Computed values

a mean-field microkinetic model on r²SCAN+rVV10//rev-vdW-DF2 (worse than guessing on published processes) run on thermal ALD of Ir on Ir(111) from Ir(MeCp)(chd), then H2O, doses: 10 Pa for 2 s then 100 Pa for 10 s, with 5 s purges, chd: 1,3-cyclohexadiene (remark: this model missed its lab check; the model has no sink for the precursor's carbon, so any that stays limits growth; no growth of Ir, with solid C favoured; that may be false, as this functional puts deposition too far uphill; not yet steady) finished: net Ir gain per ALD cycle at a substrate temperature of 100 °C = 0.00 atoms/nm²